ZnNiF5 [P2_1/c] / PBE+U / formation energy -2.2 eV/atom
ordered Ge0.25Si0.75O2 [P3] / revPBE (remark: doubtful: it includes the strain energy of another functional's geometry) / formation energy -2.4 eV/atom
Ti3NbSi8 [C222] / SCAN (remark: doubtful: it includes the strain energy of another functional's geometry) / formation energy -0.5 eV/atom
ZrMoN2 [P-3m1] / PBEsol / formation energy -1.0 eV/atom
SrInAl2As [P3m1] / MACE-MPA-0 (machine-learned potential) / formation energy -0.3 eV/atom
GaVC2 [P6_3mc] / PBE (remark: doubtful) / formation energy 0.4 eV/atom
Ta2NbCN2 [Pm] / PET-OMat-S (machine-learned potential) / formation energy -0.9 eV/atom
Li2TaNbO6 [R-3] / SevenNet-l3i5 (machine-learned potential) / formation energy -2.6 eV/atom